Computed values

With HISS, we obtain for the Te–vacancy complex (Te_As–V_As) in zinc blende gallium monoarsenide [No. 216] (net spin 0 μB at charge +2 and 1 μB at charge +1) (remark: one charge is never the lowest (negative U); such values missed their lab check) a vertical optical emission energy, conduction band to defect, charge +2 before capture of 0.36 eV, a vertical electron photoionization energy of the defect in charge state +1 of 1.34 eV, a vertical photoluminescence energy for hole capture at charge +1 of 0.38 eV and a vertical photoionization energy for hole emission from charge state +2 of 1.36 eV.
Calculations on Fe at the Ti position (Fe_Ti) in rutile titanium(IV) oxide (net spin 4 μB at charge 0 and 5 μB at charge -1) with r2SCAN meta-GGA (remark: depends on the cell's size; such energies were too low in their lab check) yield a vertical optical emission energy, conduction band to defect, charge 0 before capture of 0.49 eV.
With HISS, we obtain for the Sn–H complex (Sn_C–H_i) in diamond (carbon) (net spin 1 μB at charge 0 and 0 μB at charge -1) (remark: the pair isn't bound at some charges; such values missed their lab check) a vertical optical emission energy, conduction band to defect, charge 0 before capture of 1.37 eV, a vertical electron photoionization energy of the defect in charge state -1 of 2.06 eV, a vertical photoluminescence energy for hole capture at charge -1 of 3.96 eV and a vertical photoionization energy for hole emission from charge state 0 of 4.65 eV.
Calculations on Cu at the Zn position (Cu_Zn) in sphalerite (zinc monosulfide) (net spin 1 μB at charge 0 and 0 μB at charge -1) with DD-r2SCAN (remark: such values missed their lab check) yield a vertical optical emission energy, conduction band to defect, charge 0 before capture of 2.32 eV, a vertical electron photoionization energy of the defect in charge state -1 of 2.85 eV, a vertical photoluminescence energy for hole capture at charge -1 of 1.08 eV and a vertical photoionization energy for hole emission from charge state 0 of 1.61 eV.
Calculations on the F–S complex (F_N–S_N) in alpha-gallium mononitride (net spin 1 μB at charge +2 and 0 μB at charge +1) with HSE06 hybrid DFT (remark: one charge is never the lowest (negative U); the pair isn't bound at some charges; such energies were too low in their lab check) yield a vertical optical emission energy, conduction band to defect, charge +2 before capture of 0.56 eV, a vertical electron photoionization energy of the defect in charge state +1 of 2.67 eV, a vertical photoluminescence energy for hole capture at charge +1 of 0.55 eV and a vertical photoionization energy for hole emission from charge state +2 of 2.65 eV.
With HSE06 hybrid DFT, we obtain for N on O's site in HfZrO4 [Pc] (on the O site with 2 Hf + 2 Zr neighbours at a mean 2.19 Å, net spin 1 μB at charge 0 and 0 μB at charge -1, in a metastable form at charge 0) (remark: one charge is never the lowest (negative U); the host also self-traps holes; such energies were too low in their lab check) a vertical photoluminescence energy for hole capture at charge -1 of 0.39 eV and a vertical photoionization energy for hole emission from charge state 0 of 2.79 eV.
With r2SCAN meta-GGA, we obtain for P on C's site next to interstitial H in 4H-SiC [P63mc] (on the quasi-cubic site of C, net spin 1 μB at charge +1 and 0 μB at charge 0, in a metastable form at charge +1) (remark: one charge is never the lowest (negative U); such energies were too low in their lab check) a vertical optical emission energy, conduction band to defect, charge +1 before capture of 1.96 eV and a vertical photoionization energy for hole emission from charge state +1 of 0.65 eV.
Calculations on N at the O position (N_O) in monoclinic zirconium(IV) oxide (on the O site with 4 Zr neighbours at a mean 2.21 Å, net spin 1 μB at charge 0 and 0 μB at charge -1, in a metastable form at charge 0) with r2SCAN meta-GGA (remark: one charge is never the lowest (negative U); such energies were too low in their lab check) yield a vertical optical emission energy, conduction band to defect, charge 0 before capture of 2.30 eV.
Calculations on the C–vacancy complex (C_N–V_Al) in wurtzite aluminium nitride [No. 186] (net spin 1 μB at charge +3 and 0 μB at charge +2) with DD-r2SCAN (remark: it has rearranged away from the named sites; the same atoms are lower as another defect; an unsure charge correction; such values missed their lab check) yield a vertical optical emission energy, conduction band to defect, charge +3 before capture of 3.88 eV, a vertical electron photoionization energy of the defect in charge state +2 of 6.11 eV, a vertical photoluminescence energy for hole capture at charge +2 of 0.54 eV and a vertical photoionization energy for hole emission from charge state +3 of 2.77 eV.
With DD-r2SCAN, we obtain for Ge at the Al position (Ge_Al) in corundum (aluminum(III) oxide) (net spin 0 μB at charge +1 and 1 μB at charge 0) (remark: one charge is never the lowest (negative U); such values missed their lab check) a vertical optical emission energy, conduction band to defect, charge +1 before capture of 0.68 eV, a vertical electron photoionization energy of the defect in charge state 0 of 5.19 eV, a vertical photoluminescence energy for hole capture at charge 0 of 4.96 eV and a vertical photoionization energy for hole emission from charge state +1 of 9.47 eV.
Calculations on Zn at the Hf position (Zn_Hf) in zircon-type hafnium(IV) silicate (net spin 1 μB at charge +1 and 0 μB at charge 0) with DD-r2SCAN (remark: the same atoms are lower as another defect; such values missed their lab check) yield a vertical optical emission energy, conduction band to defect, charge +1 before capture of 5.71 eV and a vertical photoionization energy for hole emission from charge state +1 of 2.88 eV.
With r2SCAN meta-GGA, we obtain for Tc at the Si position (Tc_Si) in low quartz (silicon(IV) oxide) (net spin 1 μB at charge +2 and 2 μB at charge +1) (remark: such energies were too low in their lab check) a vertical optical emission energy, conduction band to defect, charge +2 before capture of 5.37 eV and a vertical photoionization energy for hole emission from charge state +2 of 1.23 eV.
Calculations on the Al–F complex (Al_Ga–F_i) in indium gallium zinc oxide (InGaZnO4) [No. 10] (with its cations ordered, net spin 1 μB at charge 0 and 0 μB at charge -1) with r2SCAN meta-GGA (remark: such energies were too low in their lab check) yield a vertical optical emission energy, conduction band to defect, charge 0 before capture of 1.06 eV and a vertical photoionization energy for hole emission from charge state 0 of 0.73 eV.
Calculations on vanadium at the Ga position in β-gallium sesquioxide (on the Ga site with 4 O neighbours at a mean 1.84 Å, net spin 0 μB at charge +2 and 1 μB at charge +1, in a metastable form at charge +1) with r2SCAN meta-GGA (remark: the host also self-traps holes; such energies were too low in their lab check) yield a vertical photoluminescence energy for hole capture at charge +1 of 0.35 eV and a vertical photoionization energy for hole emission from charge state +2 of 2.65 eV.
Calculations on a P vacancy (V_P) in zinc blende gallium monophosphide (net spin 1 μB at charge +2 and 0 μB at charge +1) with HISS (remark: one charge is never the lowest (negative U); such values missed their lab check) yield a vertical optical emission energy, conduction band to defect, charge +2 before capture of 1.59 eV and a vertical photoionization energy for hole emission from charge state +2 of 0.95 eV.
Calculations on the Ni interstitial (Ni_i) in m-hafnium(IV) oxide (net spin 1 μB at charge +1 and 0 μB at charge 0) with HISS (remark: a lower electronic state was found; the host also self-traps holes; such values missed their lab check) yield a vertical photoluminescence energy for hole capture at charge 0 of 3.62 eV.